Simulation summary

Formula; Space group; System; Method; Result
Cu2GaAlS4; I-42m; 300 K; r2SCAN meta-GGA; "median free path (heat carriers) 180 nm; median speed (heat carriers) 2.9 km/s; median lifetime (heat carriers) 62 ps"
double perovskite Sr2InSbO6; -; electrons in the conduction band; HSE06+SOC; "Seebeck coefficient at 600 K (doping 1e+18 per cm³) -448 μV/K; Seebeck coefficient at 600 K (doping 1e+19 per cm³) -254 μV/K; Seebeck coefficient at 600 K (doping 1e+20 per cm³) -94 μV/K"
BaCa3Te4; P63/mmc; 600 K; r2SCAN+rVV10; "frequency below which heat is carried in 100 nm grains (50%) 55 cm-1; frequency below which heat is carried in 100 nm grains (90%) 94 cm-1"
ZnInGaO4; R3m; -; r2SCAN meta-GGA; "percent change of axes for 1 percent of volume (a) 0.33; percent change of axes for 1 percent of volume (c) 0.34"